Relaxed structures from a DFT study of the aqueous cleavage of the Ga-N bond of Ga(OH)F(H2O)-NHGa(OH)2(H2O) (a cluster model of GaN) by HF2⁻; 3 further explicit waters

They can include metastable forms and fragments. Learned potentials proposed many of the starting structures.

The reactants' complex (3 F, 2 Ga, 15 H, 1 N and 8 O atoms, charge -1, singlet), relaxed in B3LYP-D4 in a continuum of water:
29
pbc="F F F"
O 0.664 -1.014 -3.132
Ga -0.39 -0.694 -1.665
O -2.122 -1.336 -1.606
O -0.584 1.225 -1.517
N 0.544 -1.382 -0.1
Ga 1.796 -0.22 0.869
O 0.912 0.927 2.008
O 2.905 0.763 -0.24
F 2.836 -1.383 1.844
F -0.24 -0.801 3.838
F -1.147 -2.098 2.177
O 1.685 2.434 -1.884
O -2.942 -0.56 0.908
O -1.404 1.723 0.862
H 0.278 -0.651 -3.943
H -2.658 -1.024 -2.35
H -0.933 1.5 -0.591
H 0.271 1.746 -1.683
H -0.138 -1.71 0.606
H -0.668 -1.427 3.062
H -2.348 -1.151 1.429
H 3.481 0.191 -0.77
H 0.552 0.41 2.759
H 2.205 1.852 -1.255
H 1.713 3.324 -1.5
H 1.062 -2.218 -0.394
H -2.763 -0.828 -0.027
H -0.565 1.463 1.334
H -2.004 0.94 0.961

The products' complex (3 F, 2 Ga, 15 H, 1 N and 8 O atoms, charge -1, singlet), relaxed in B3LYP-D4 in a continuum of water:
29
pbc="F F F"
O 0.75 2.371 0.946
Ga 0.123 2.554 -0.805
O 1.36 1.777 -1.932
O -0.396 4.253 -1.299
N -1.564 1.5 -0.91
Ga 1.022 -1.338 -0.03
O 0.866 -0.142 1.647
O -0.832 -1.139 -0.249
F 1.537 -2.764 1.037
F 2.467 -0.255 -0.466
F 1.203 -2.273 -1.676
O -0.194 -3.414 3.015
O -1.639 -1.107 2.362
O 0.386 -0.324 -3.472
H 0.822 0.842 1.407
H 1.892 1.127 -1.428
H 0.355 4.863 -1.337
H -1.968 1.515 -1.851
H -2.281 1.851 -0.267
H 0.012 -0.348 2.098
H -1.362 0.505 -0.662
H -1.143 -1.703 -0.972
H 0.237 2.895 1.579
H -0.614 -4.256 2.786
H 0.458 -3.251 2.296
H -1.582 -1.182 1.379
H -1.258 -1.958 2.676
H 0.663 -1.072 -2.903
H 0.68 0.473 -2.968

An intermediate (3 F, 2 Ga, 15 H, 1 N and 8 O atoms, charge -1, singlet), relaxed in B3LYP-D4 in a continuum of water:
29
pbc="F F F"
O 2.523 0.206 0.033
Ga 1.126 1.123 -0.822
O 1.262 2.9 -0.287
O 1.079 0.677 -2.629
N -0.625 0.607 -0.148
Ga -0.829 -0.622 1.456
O 0.222 -2.096 0.39
O 1.071 -0.07 2.201
F -2.521 -1.242 0.766
F -1.558 0.81 2.499
F -0.909 -1.876 2.85
O -2.693 -1.701 -1.833
O 0.471 2.652 2.418
O 0.035 -1.879 -2.248
H 0.185 -2.046 -0.616
H 2.165 3.243 -0.352
H 1.956 0.7 -3.041
H -1.133 1.46 0.101
H -1.158 0.192 -0.916
H -0.068 -2.989 0.634
H 1.022 0.882 2.457
H 2.719 -0.632 -0.412
H 1.739 -0.078 1.449
H -3.177 -0.957 -2.222
H -2.684 -1.523 -0.858
H -0.402 2.204 2.397
H 0.711 2.814 1.474
H -0.944 -1.758 -2.247
H 0.413 -1 -2.495

An intermediate (3 F, 2 Ga, 15 H, 1 N and 8 O atoms, charge -1, singlet), relaxed in B3LYP-D4 in a continuum of water:
29
pbc="F F F"
O -1.606 0.014 1.602
Ga -0.506 1.416 0.832
O 1.076 1.546 1.747
O -1.429 2.997 0.997
N -0.263 0.865 -1.031
Ga 0.256 -0.997 -1.498
O 1.145 -1.27 -3.102
O 2.074 -0.744 -0.533
F -1.541 -1.293 -2.172
F 0.044 -2.495 -0.413
F 2.109 -0.896 2.002
O -0.176 -2.036 2.206
O -3.243 -0.937 -0.207
O 2.917 1.852 -0.269
H -0.182 -2.397 1.291
H 1.456 0.65 1.932
H -2.182 3.038 0.389
H -1.124 1.069 -1.547
H 0.451 1.487 -1.427
H 0.506 -1.427 -3.811
H 2.444 0.169 -0.634
H 2.072 -0.881 0.471
H -2.281 -0.337 0.933
H 0.735 -1.618 2.249
H -1.061 -0.802 1.907
H -3.91 -0.293 -0.49
H -2.656 -1.076 -0.997
H 2.267 1.891 0.481
H 2.607 2.511 -0.908

An intermediate (3 F, 2 Ga, 15 H, 1 N and 8 O atoms, charge -1, singlet), relaxed in B3LYP-D4 in a continuum of water:
29
pbc="F F F"
O 1.123 3.254 -2.197
Ga 0.678 1.669 -1.366
O 0.016 0.318 -2.488
O 2.172 1.012 -0.451
N -0.751 1.712 -0.034
Ga -1.043 0.032 1.061
O -0.358 -1.263 -0.397
O 0.91 0.224 1.739
F -1.682 0.923 2.595
F -2.786 -0.293 0.371
F 1.309 -2.135 2.717
O -1.114 -1.718 2.185
O 1.787 -2.736 0.242
O -2.782 0.159 -2.326
H 0.471 -1.778 -0.186
H 0.586 0.089 -3.235
H 2.864 1.68 -0.336
H -0.575 2.47 0.631
H -1.637 1.948 -0.49
H 0.376 3.618 -2.696
H 1.522 0.467 0.982
H -0.204 -0.823 -1.28
H 1.231 -0.631 2.142
H -0.175 -1.989 2.469
H -1.601 -1.54 3.006
H 2.608 -2.298 -0.029
H 1.711 -2.571 1.223
H -2.84 -0.026 -1.363
H -1.816 0.229 -2.491
